ωB97M-V//r2SCAN+rVV10 run on SnCl4 adsorbed on α-cristobalite SiO2(101) with a mixed termination of 2.4 trimethylsiloxy and 2.4 OH nm⁻², non-dissociative adsorption, θ = 0.61 nm⁻² (remark: not checked against measurements; distant slab atoms move, so it may depend on the cell's size; one of several forms of this termination) finished: adsorbate binding energy E_b (more negative = stronger binding) = -0.71 eV